Calculated properties

compound; symmetry; theory; result
InMgPd₆; Cmmm, orthorhombic; GGA-PBEsol; calculated band-gap energy 0.00 eV
Hf4VC5; I4/mmm; GGA-PBEsol; enthalpy of formation -0.82 eV atom⁻¹